With r2SCAN meta-GGA, we obtain for a SnS-type PbSnSeTe monolayer with Sn and Te on top and Pb and Se on the bottom (optimized from a polar starting geometry) (remark: not checked against measurements) an effective charge of a metal atom over its polar displacement of 5.4 e.
With r²SCAN+rVV10, we obtain for single-layer SnS-type PbSnSe₂ with upper Sn/Se and lower Pb/Se atoms (optimized from a polar starting geometry) (remark: not checked against measurements) an effective charge of a metal atom over its polar displacement of 5.0 e.